Simulation summary

Cd3Hg2Zn3S8 (space group P3m1) by Stillinger-Weber (force field) => lowest optical phonon at the zone centre (negative if imaginary) 26.36 cm⁻¹